crystal  case  method  Cu–S separation [Å]
gaseous CuS  name: copper monosulfide  ωB97X-D3(BJ)  2.092